First-principles data

We ran SCAN on CdBe5S4Te2 in P3m1 and found that its average electron effective mass is 0.49 m_0.

We ran hybrid DFT (HSE06) on YRuAl2 in Cmcm, orthorhombic (remark: without LO-TO splitting) and found that its highest phonon wavenumber at q = 0 (without LO–TO splitting) is 336 cm^-1.